DFT results

Ta2V3CoOs2 [Pm] by DFT-r2SCAN => density 13.77 g/cm³, energy above competing phases 118 meV/atom, cohesive energy 6.59 eV/atom, states at Fermi level 0.67 per eV per atom
VO2 [Pmn21] by r²SCAN+U => density 4.65 g/cm³; vs experimental value: VO2 (monoclinic, P21/c): density 4.65 g/cm³ (X-ray density)
Na4CuO4 [P-1] by DFT-r2SCAN => density 3.01 g/cm³, energy above competing phases 101 meV/atom, cohesive energy 3.35 eV/atom
Re3Hf3Si2C [P-62m, #189] by DFT-r2SCAN => density 14.69 g/cm³, energy above competing phases 248 meV/atom, cohesive energy 7.07 eV/atom, states at Fermi level 0.34 per eV per atom
U3O8 [P-62m] by DFT-r2SCAN => density 8.44 g/cm³, cohesive energy 6.99 eV/atom, states at Fermi level 0.52 per eV per atom; vs experimental value: U3O8 (Amm2): density 8.38 g/cm³
LaAcTi2O6 [R32] by DFT-r2SCAN => density 7.32 g/cm³, energy above competing phases 10 meV/atom, cohesive energy 6.89 eV/atom, states at Fermi level 0.33 per eV per atom
V3CAs [Pnma] by DFT-r2SCAN => density 6.61 g/cm³, energy above competing phases 103 meV/atom, cohesive energy 5.42 eV/atom, states at Fermi level 0.71 per eV per atom
Sr3Co2N4 [I4/mmm] by DFT-r2SCAN => density 4.62 g/cm³, energy above competing phases 72 meV/atom, cohesive energy 4.31 eV/atom
K2OsO6H4 [I4/m, #87] by r²SCAN+rVV10 => density 4.32 g/cm³, cohesive energy 4.23 eV/atom
α-sodium vanadium trioxide [C2/c, #15] by DFT-r2SCAN => density 2.93 g/cm³, energy above competing phases -45 meV/atom, cohesive energy 5.36 eV/atom; vs experimental value: density 2.91 g/cm³ (α, monoclinic, single crystal, directly measured)
NaMnSi2O6 [C2/c] by r²SCAN+rVV10 => density 3.64 g/cm³, energy above competing phases -24 meV/atom, cohesive energy 5.85 eV/atom; vs experimental value: density 3.61 g/cm³ (namansilite (pyroxene))
K2PdAs2 [Cmcm] by DFT-r2SCAN => density 3.94 g/cm³, cohesive energy 2.94 eV/atom
ThTlF5 [C2/m, #12] by DFT-r2SCAN => density 7.48 g/cm³, cohesive energy 5.50 eV/atom
RbCrS2 [R-3m] by r²SCAN+rVV10 => density 3.93 g/cm³, energy above competing phases -37 meV/atom, cohesive energy 3.92 eV/atom
Mn3Li2Na5Se10 [C2/m, #12] by DFT-r2SCAN => density 4.26 g/cm³, energy above competing phases 61 meV/atom, cohesive energy 3.14 eV/atom, states at Fermi level 0.21 per eV per atom
diiron triselenide (Fe2Se3) [Pmmn, #59] by DFT-PBE => density 4.57 g/cm³, energy above competing phases 121 meV/atom, cohesive energy 3.76 eV/atom, states at Fermi level 0.29 per eV per atom